{"compound": "FeAl5", "space_group": "P-62m", "system": "spins alternating (0001) planes", "method": "DFT (LDA)", "remark": "doubtful: it includes the strain energy of another functional's geometry", "energy relative to the ferromagnetically initialized state [meV per Fe atom]": -1.10}
{"compound": "FeGe2", "space_group": "P4/mmm", "system": "spin polarisation off", "method": "AM05", "remark": "doubtful: it includes the strain energy of another functional's geometry", "energy relative to the ferromagnetically initialized state [meV per Fe atom]": 0.95}
{"compound": "ZnFe8Zr3", "space_group": "R3m", "system": "spin polarisation off", "method": "DFT-r2SCAN", "remark": "doubtful: it includes the strain energy of another functional's geometry", "energy relative to the ferromagnetically initialized state [meV per Fe atom]": 560.5}
{"compound": "WFeSr2O6", "space_group": "Fm-3m", "system": "spin polarisation off", "method": "BEEF-vdW", "energy relative to the ferromagnetically initialized state [meV per Fe atom]": 409.1}
{"compound": "Fe5Pt6Pd", "space_group": "Cmmm", "system": "spins alternating (100) planes", "method": "GAM", "remark": "doubtful: it includes the strain energy of another functional's geometry", "energy relative to the ferromagnetically initialized state [meV per Fe atom]": 271.3}
{"compound": "Sn2Fe", "space_group": "Fddd", "system": "spin polarisation off", "method": "DFT-r2SCAN", "remark": "doubtful: it includes the strain energy of another functional's geometry", "energy relative to the ferromagnetically initialized state [meV per Fe atom]": 523.3}
{"compound": "AlPt3Fe2", "space_group": "Cmmm", "system": "alternating spin-up and spin-down (100) planes", "method": "MS0", "remark": "doubtful: it includes the strain energy of another functional's geometry", "energy relative to the ferromagnetically initialized state [meV per Fe atom]": 83.27}
{"compound": "Fe3N2", "space_group": "I4/mmm", "system": "spin polarisation off", "method": "vdW-DF", "remark": "doubtful: it includes the strain energy of another functional's geometry", "energy relative to the ferromagnetically initialized state [meV per Fe atom]": 375.9}